Computed values

Crystal  System  Functional  Remark  V 2p3/2 binding energy (referenced to the vacuum level of the adsorbate-free surface, calibrated to one measured line) [eV]
α-cristobalite SiO2(101) with 4.9 single silanols per nm²  V atom (in Cl3V; bonded to 3 Cl, and to 2 O of the surface) of the adsorbed product of the step O-H* + VCl4 → O-VCl3* + HCl, coverage 0.61 per nm²  r2SCAN ΔSCF on r2SCAN+rVV10 geometries  its lab check passed, but had no case like this; its calibration, in a metal, may not carry over; the product may have lower forms; less sure, as electrons probably drifted into a level that the hole pulls down; about the mean of a spin-split line; less sure for a transition metal in a compound  522.62